First-principles data

With DD-RSH-CAM with spin-orbit coupling, we obtain for Sr3Ga2P4 (#15) a theoretical minimum direct energy gap less the fundamental gap with the dielectric-dependent range-separated hybrid DD-RSH-CAM of 0.08 eV.
Calculations on Rb3Li2Mn3O8 (#12) with r2SCAN+U yield a mass per unit volume of 3.45 g cm⁻³.
Calculations on CoSnWO6 (#102) with r2SCAN+U yield a mass per unit volume of 7.39 g cm⁻³ and an energy relative to competing phases of 62 meV/atom.
Calculations on BaNbO(IO3)5 (#9) with r2SCAN+rVV10 yield a bulk modulus B0 of 39 GPa.
Calculations on Mo4O9 (P3m1) with HSE06 yield a theoretical band-gap energy of 2.16 eV.
Calculations on Cu2Ni(CN)3 (#36) (compare: elements) with RPBE yield a RPBE equilibrium volume of 12.67 Å³/atom, an energy of formation E_f at the RPBE level of 0.545 eV/atom and a maximum local magnetic moment (RPBE) of 0.81 μ_B.
With r2SCAN+rVV10, we obtain for Mn2CrTi2N5 (#160) a site magnetic moment (max.) of 3.44 μ_B, a μ_0M_s of 0.00 T and a FM stabilisation energy against the most favourable competing order of -392 meV per magnetic atom.
Calculations on YNbN2I2 (#13) with r2SCAN+D4 yield a total magnetic moment per atom of 0.00 Bohr magnetons per atom.
With r²SCAN, we obtain for GdCr2B6 (#71) a site magnetic moment (max.) of 6.97 μ_B, a μ_0M_s of 0.84 T and a magnitude of the spin polarization at the Fermi level of 19 %.
Calculations on Ba2FeRuO6 (#166) with r²SCAN yield a mass per unit volume of 6.56 g cm⁻³, an energy relative to competing phases of 7 meV/atom and a cohesive energy of 5.39 eV/atom.
Calculations on CuPtF6 (#2) with r2SCAN+rVV10 yield a site magnetic moment (max.) of 0.77 μ_B, a μ_0M_s of 0.12 T and a FM stabilisation energy against the most favourable competing order of 1 meV per magnetic atom.
Calculations on NaHgSb (P63/mmc) with HSEsol yield a theoretical band-gap energy of 0.00 eV.
Calculations on CaCeS2 (#166) with PBE yield a mass per unit volume of 4.31 g cm⁻³, an energy relative to competing phases of 72 meV/atom, a cohesive energy of 5.14 eV/atom and a density of states at the Fermi level of 1.19 per eV per atom.
Calculations on K3Au3Bi2 (#217) with HSE06 yield a theoretical direct band gap of 0.60 eV.
Calculations on KNaCoN (Pmmm) with r²SCAN yield a theoretical band-gap energy of 0.18 eV.
With HSE06, we obtain for Be2BrCl3 (#31) a theoretical band-gap energy of 7.12 eV.